DFT results

With r2SCAN + spin-orbit coupling, we obtain for K4ZnP2S8 [P-1] a valence-band spin-splitting energy of 0.00 meV, a valence-band spin-splitting strength α_v of 0.00 eV Å, a spin splitting of the conduction band of 0.00 meV and a conduction-band spin-splitting coefficient α of 0.00 eV Å.
With r2SCAN + spin-orbit coupling, we obtain for BiSbF8 [P21/m] a valence-band spin-splitting energy of 0.00 meV, a valence-band spin-splitting strength α_v of 0.00 eV Å, a spin splitting of the conduction band of 0.00 meV and a conduction-band spin-splitting coefficient α of 0.00 eV Å.
With r2SCAN + spin-orbit coupling, we obtain for RhTaO4 [P2/c] a valence-band spin-splitting energy of 0.00 meV, a valence-band spin-splitting strength α_v of 0.00 eV Å, a spin splitting of the conduction band of 0.00 meV and a conduction-band spin-splitting coefficient α of 0.00 eV Å.
Calculations on Nb2Ba5O10 [Cmc2_1] with r2SCAN + spin-orbit coupling yield a valence-band spin-splitting energy of 7 meV and a spin splitting of the conduction band of 0.00 meV.
Calculations on PaCl4F [I4/m] with r2SCAN + spin-orbit coupling yield a valence-band spin-splitting energy of 0.00 meV, a valence-band spin-splitting strength α_v of 0.00 eV Å, a spin splitting of the conduction band of 0.00 meV and a conduction-band spin-splitting coefficient α of 0.00 eV Å.
Calculations on Ca6Au2N3Cl [P-3m1] with r2SCAN + spin-orbit coupling yield a valence-band spin-splitting energy of 0.00 meV, a valence-band spin-splitting strength α_v of 0.00 eV Å, a spin splitting of the conduction band of 0.00 meV and a conduction-band spin-splitting coefficient α of 0.00 eV Å.
With r2SCAN + spin-orbit coupling, we obtain for C12H24Si3 [Fdd2] a valence-band spin-splitting energy of 0.00 meV and a spin splitting of the conduction band of 1 meV.
Calculations on cesium triborate [P2_12_12_1] with r2SCAN + spin-orbit coupling yield a valence-band spin-splitting energy of 8 meV and a spin splitting of the conduction band of 0.00 meV.
Calculations on Zn2NBr [Pnma] with r2SCAN + spin-orbit coupling yield a valence-band spin-splitting energy of 0.00 meV, a valence-band spin-splitting strength α_v of 0.00 eV Å, a spin splitting of the conduction band of 0.00 meV and a conduction-band spin-splitting coefficient α of 0.00 eV Å.
With r2SCAN + spin-orbit coupling, we obtain for RbLiSeO3·2H2O [P1] a valence-band spin-splitting energy of 0.00 meV, a spin splitting of the conduction band of 0.00 meV and a conduction-band spin-splitting coefficient α of 0.08 eV Å.
With r2SCAN + spin-orbit coupling, we obtain for C2H4N8O2Rb2 [P2_1/c] a valence-band spin-splitting energy of 0.00 meV, a valence-band spin-splitting strength α_v of 0.00 eV Å, a spin splitting of the conduction band of 0.00 meV and a conduction-band spin-splitting coefficient α of 0.00 eV Å.
With r2SCAN + spin-orbit coupling, we obtain for C12H14N2O7S [P-1] a valence-band spin-splitting energy of 0.00 meV, a valence-band spin-splitting strength α_v of 0.00 eV Å, a spin splitting of the conduction band of 0.00 meV and a conduction-band spin-splitting coefficient α of 0.00 eV Å.